Q: What does DD-r²SCANH give for monoclinic W$_{4}$S$_{6}$TeSe [Pm]?
A: The computed band-gap energy is 1.08 eV.

Q: What does HSE06 give for a neutral Br vacancy (site 1 of 2) in orthorhombic Rb$_{4}$AuBr$_{3}$ [Cmmm] (32 atoms per supercell, pure elements as reference)?
A: The formation enthalpy is 4.19 eV.

Q: What does r2SCAN give for rhombohedral Sr$_{3}$ScCrO$_{6}$ [R-3c] (remark: not the ground state)?
A: The lattice parameter along the a axis is 9.693 angstrom and the c lattice constant is 10.91 angstrom.

Q: What does vdW-DF2 give for the (10-10) surface of Y3AsS2 [P-3m1] (13.6 Å film)?
A: The D(E) averaged from about 0.2 eV below to about 0.2 eV above E$_{F}$ is 0.460 states/eV per atom.